DFT results

- triclinic Ti₁₅Cu₈GeO₄₀ (space group P1): hybrid DFT (HSE06) calculated density 4.79 g/cm^3, decomposition energy ΔE_d (compound minus competing phases) 61 meV per atom